Computed values

formula & system & theory & remark & Gibbs energy rise at 25 °C (between the two points that set ωB97M-V's barrier) [kJ/mol] \\
\hline
aqueous wet-etch step in which HF breaks the Ge-H bond of GeH(GeH3)F-H (a cluster model for germanium) & 3 further explicit waters, etchant at 1 mol/L, associative path & B3LYP-D4/C-PCM & this method missed its lab check; ωB97M-V's barriers for Ge and SiGe are far above those from measured etch rates & 127.6 \\
HF-aided reaction of liquid water with SiH2(SiH3)-F (a cluster model of silicon after a halogen etch) that breaks the Si-F bond & 3 further explicit waters, etchant at 1 mol/L, associative path & B3LYP-D4/C-PCM & this method missed its lab check & 68.7 \\
aqueous cleavage of the Si-O bond of SiF2-O in the ring SiF2O(SiH2O)4 (a cluster model of SiO2) by H3PO4 & 3 further explicit waters, etchant at 1 mol/L, associative path & B3LYP-D4/C-PCM & this method missed its lab check & 43.2 \\
water attack on cluster-modeled SiGe (Ge(SiH3)(OH)2-SiH3) with Ge-Si bond rupture in aqueous solution & 3 further explicit waters, in pure water, associative path & B3LYP-D4/C-PCM & this method missed its lab check; ωB97M-V's barriers for Ge and SiGe are far above those from measured etch rates & 164.8 \\